Calculated properties

A neutral O monovacancy in AgTa₃O₈ in Ibam, orthorhombic was studied in r²SCAN (remark: unsure), where its ΔM_tot per vacancy equals 0.00 Bohr magnetons.

Within r²SCAN, Rh₈Zn₅B₄ (120) in Cmmm, orthorhombic is found to have an E_surf of 1.84 J/m².

Within LDA, La4B6O15 in C2/c is found to have a bulk elastic modulus of 167 GPa.

Ni3Sn-type MoRh₃ (303̄1) was studied in r²SCAN, where its work function equals 4.87 eV.

Within r²SCAN+rVV10, Li₂SnN₂ in P3̄m1, trigonal is found to have a net spin moment of 0.00 μB per atom.

Cs₂WSe₄ in Pnma, orthorhombic was studied in r²SCAN+rVV10, where its net spin moment equals 0.00 μB per atom.

NiMo2S4 in P-3m1 was studied in r²SCAN+rVV10, where its volumetric mass density equals 5.72 g/cm3, its energy relative to competing phases equals 194 meV atom⁻¹, its atomization energy per atom equals 4.83 eV atom⁻¹ and its total density of states (TDOS) at EF equals 0.42 per eV per atom.

chalcopyrite LiAlTe₂ (110) was studied in r²SCAN, where its r2SCAN E_ads(H₂, molecular) equals -0.10 eV.